DFT results

| Compound | Space group | Theory | Energy relative to the composition-weighted average of TaP and TaAs in their I41md forms [meV per atom] |
|---|---|---|---|
| ordered TaAs0.5P0.5 | Pc, no. 7 | PBE | 19.58 |